With r²SCAN+rVV10, we obtain for thallium indium sulfide-III a highest hole effective mass in any crystal direction of 2.22 m0, a VB1–VB2 splitting at the VBM of 1.05 eV, a minimum interband spacing to the next-higher band over near-edge electron states of 1.06 eV, a closest approach in energy of the top valence band to the next lower band around the VBM of 0.81 eV and a mean effective mass m* of the heavier charge carrier of 0.42 m0.
With r²SCAN+rVV10, we obtain for Br2CeCl4Li2 [C2/m, #12] a ΔHf of -2.04 eV/atom.